DFT results

Task: estimate the r2SCAN+rVV10 result for the Ge1 Pt1 Te1(010) surface (space group Pca2₁) (18.9 Å film) (remark: doubtful: it includes the strain energy of another functional's geometry).
Answer: γ_surf 0.85 J m-2

Q: What does DFT-HSE06 give for I1 K2 La1 O6 (space group Fm3̄m)?
A: The calculated largest E_g near the Fermi energy is 4.500 eV and the calculated HOMO-LUMO gap is 4.500 eV.

Task: estimate the rVV10 result for S6 Ti1 Zr2 (space group C2/m) (remark: without LO-TO splitting).
Answer: highest Γ-point phonon frequency 331 cm-1

Q: What does MS-B86bl give for Ta substituting for Hf in HfPd2Ag (space group P4/mmm) (1 in 8)?
A: The DOS within ~0.4 eV of E_F is 0.388 states/eV per atom.